With HSE06 (partly with r2SCAN force constants) + T-matrix and Boltzmann transport, we obtain for a nitrogen interstitial defect in α-Al2O3 (No. 167) (q = +3, n_def = 1 × 10²⁰ cm⁻³, no scattering by free carriers) (remark: the same calculation in r2SCAN missed its lab check on dopants that give free carriers; the defect's scattering is probably a little low) an average rate of phonon scattering by defects at 2 THz from bond-stiffness changes alone of 2.0 ns⁻¹, an average rate of phonon scattering by defects at 3 THz from bond-stiffness changes alone of 11 ns⁻¹, an average rate of phonon scattering by defects at 4 THz from bond-stiffness changes alone of 44 ns⁻¹, an average rate of phonon scattering by defects at 6 THz from bond-stiffness changes alone of 300 ns⁻¹, an average rate of phonon scattering by defects at 8 THz from bond-stiffness changes alone of 270 ns⁻¹ and an average rate of phonon scattering by defects at 12 THz from bond-stiffness changes alone of 250 ns⁻¹.
With HSE06 (partly with r2SCAN force constants) + T-matrix and Boltzmann transport, we obtain for a gold-on-zinc substitution in zinc indium gallium oxide ZnInGaO4 (No. 160) (ordered model, q = +1, n_def = 1×10²⁰ cm⁻³, without phonon-carrier scattering) (remark: the same calculation in r2SCAN missed its lab check on dopants that give free carriers; the defect's scattering is probably a little low; the real, disordered material conducts heat much less well) an average rate of phonon scattering by defects at 0.5 THz from bond-stiffness changes alone of 0.023 ns⁻¹ and an average rate of phonon scattering by defects at 2 THz from bond-stiffness changes alone of 11 ns⁻¹.
With PBEsol (partly with r2SCAN force constants) + T-matrix and Boltzmann transport, we obtain for a boron-on-oxygen substitution in bixbyite In2O3 (defect charge +5, off-center B resembling an interstitial next to a vacancy, scattering by free carriers excluded, 1e20 defects per cm³) (remark: the same calculation in r2SCAN missed its lab check on dopants that give free carriers; the defect's scattering is probably a little low) an average rate of phonon scattering by defects at 0.5 THz from bond-stiffness changes alone of 0.44 ns⁻¹, an average rate of phonon scattering by defects at 1 THz from bond-stiffness changes alone of 7.5 ns⁻¹, an average rate of phonon scattering by defects at 1.5 THz from bond-stiffness changes alone of 44 ns⁻¹, an average rate of phonon scattering by defects at 2 THz from bond-stiffness changes alone of 160 ns⁻¹, an average rate of phonon scattering by defects at 3 THz from bond-stiffness changes alone of 190 ns⁻¹ and an average rate of phonon scattering by defects at 4 THz from bond-stiffness changes alone of 170 ns⁻¹.
Calculations on interstitial Al in β-Ga2O3 (C2/m) (charge +3, no free-carrier scattering, 1e20 defects/cm³) with PBEsol (partly with r2SCAN force constants) + T-matrix and Boltzmann transport (remark: the same calculation in r2SCAN missed its lab check on dopants that give free carriers; the defect's scattering is probably a little low; the longest shear waves are probably too slow) yield an average rate of phonon scattering by defects at 1 THz from bond-stiffness changes alone of 1.6 ns⁻¹.
With PBEsol (partly with r2SCAN force constants) + T-matrix and Boltzmann transport, we obtain for a manganese-on-zinc substitution in wurtzite ZnO (defect conc. 1E20/cm3, q = +1, 4 unpaired e⁻, excl. free-carrier scattering) (remark: the same calculation in r2SCAN missed its lab check on dopants that give free carriers; the defect's scattering is probably a little low; leaves out scattering by the defect's spin or reorientation; from a small supercell, whose images affect the defect strongly; the longest shear waves are probably too slow; sensitive to a small gap between the defect's levels) an average rate of phonon scattering by defects at 0.5 THz from bond-stiffness changes alone of 0.060 ns⁻¹ and an average rate of phonon scattering by defects at 1 THz from bond-stiffness changes alone of 0.78 ns⁻¹.